We ran r²SCAN on the (3 1 1) surface of L12 Pt3Sn (slab thickness = 4.8 Å) and found that its density of states within about 0.2 eV of the Fermi energy is 0.633 states/eV per atom.